First-principles data

- a-SiO₂ (4.1 OH/nm²), bis(acetylacetonato)dicarbonylruthenium adsorbed on a full inhibitor layer of acetic acid (bound by AcOH + OH* → C2H3O2* + H2O; 3.4 per nm²), lateral cell area: 1.45 nm²: transition-state theory on optB88-vdW//r2SCAN+rVV10 (remark: not checked against measurements; crowded by its periodic images; one patch of a glass that a learned potential made; the slab has a lower form; with estimated vibrations) activation energy for molecular desorption from the Arrhenius equation at 250 °C 1.29 eV, lg(k_des/s⁻¹), molecular desorption, T = 150 °C 3.3, lg(k_des/s⁻¹), molecular desorption, T = 250 °C 6.3, lg(k_des/s⁻¹), molecular desorption, T = 350 °C 8.2